Crystal  Symmetry  System  Functional  Remark  Surface energy per unit area [J/m²]
La₃WO₆Cl₃  P6₃/m, hexagonal  (11-20) surface  r²SCAN  -  0.58
ZnBeAlPN₄  P2₁/c, monoclinic  (10-1) surface  r²SCAN  -  1.83
Tl₆HgTcP₈O₁₆F₁₆  C2/m, monoclinic  (010) surface  r²SCAN+rVV10  perhaps lowered by a distortion  1.34
TaMo5N9  Cm  (011) surface  r²SCAN  -  2.19
MgZn2Be3S6  Pc  (010) surface  r²SCAN  -  0.59
AgZn7Ta16O48  Cm  (111) surface  r²SCAN  -  1.30
MoAlSi  Fdd2, orthorhombic  (111) surface  r²SCAN  -  2.20
Sc₁₅VRu₈OsPt₇  R3m, rhombohedral  (10-10) surface  PBEsol  -  2.15
Mg₂₃HgN₁₆  P1, triclinic  (101) surface  r²SCAN  -  1.53
Mn₁₁Pd₂₁  P4/mmm, tetragonal  (001) surface  r²SCAN  -  1.70
Y₃Ge₄  Cmcm, orthorhombic  (001) surface  r²SCAN+rVV10  perhaps lowered by a distortion  1.11
V₆WRu  I4/mmm, tetragonal  (104) surface  r²SCAN  -  3.27
Sr₃Pt₂  R-3, rhombohedral  (10-10) surface  r²SCAN+rVV10  -  0.78
In₂Te  P-3m1, trigonal  (10-10) surface  r²SCAN+rVV10  -  0.40
BiMg₂VO₆  Cmcm, orthorhombic  (221) surface  r²SCAN  -  0.84
Y₅TaWO₁₂  P-1, triclinic  (02-1) surface  r²SCAN  -  1.27
Ac₂GaAlO₆  P4/mmm, tetragonal  (102) surface  r²SCAN  -  1.44
SrCa₂Cd₂S₅  R3m, rhombohedral  (10-14) surface  r²SCAN+rVV10  -  0.86
NaAlSe2  Cc  (11-1) surface  r²SCAN  -  0.40
Cu₃Al₄O₈  P2₁/c, monoclinic  (10-2) surface  r²SCAN+U  -  1.33
BiRuSe  P21/c  (11-1) surface  r²SCAN  -  1.02
Ta₂Re₅GeB₂  P4/mbm, tetragonal  (310) surface  r²SCAN  -  2.90
LiIrIn₂  Fm-3m, cubic  (110) surface  r²SCAN+rVV10  -  1.21
Sc3Fe5Co  P-3m1  (01-12) surface  r²SCAN  -  2.19
ThZrO₄  P2₁, monoclinic  (111) surface  r²SCAN  -  1.12
Hf₃CoIrCuInSb₂  P3m1, trigonal  (0001) surface, spin polarization neglected  r²SCAN  -  1.68
KGaTiO₄  I-4, tetragonal  (100) surface  r²SCAN  may be polar  1.97
Ge2TeS3  I-4  (112) surface  r²SCAN  -  0.40
Ba₃InN  Pm-3m, cubic  (210) surface  r²SCAN  -  0.36
Ba2AlTaO6  Fm-3m  (110) surface, another cut  r²SCAN  may be polar  3.40
Si₃O₃N₂  Cc, monoclinic  (310) surface  r²SCAN  may be polar  2.29
CoOs3Si4  R3  (11-23) surface  r²SCAN  -  2.16